Simulation summary

compound  case  method  remark  result
hydroxylated monoclinic HfO2(-111), with 2.3 terminal OH and 2.3 bridging OH per nm²  F atom (in CHF; bonded to C) of reacted CF2 (split into CHF (with H from the slab, on O) and F (on Hf)), coverage 0.76 per nm²  r2SCAN+rVV10  other products may be lower  bond length d(F-C) 1.31 Å; vertical distance above the highest heavy atom of the adsorbate-free surface 1.7 Å
amorphous SiO2 with 4.1 Si-CH3 per nm²  F atom (bonded to C of the surface) of reacted F2 (split into F (on Si) and CH3F (with CH3 from the slab, with no bond to the surface)), coverage 0.69 per nm²  r2SCAN+rVV10  one small patch, and a learned potential made the glass; other products may be lower  distance from adsorbate F to the bonded surface C atom 1.39 Å; vertical distance above the highest heavy atom of the adsorbate-free surface -1.6 Å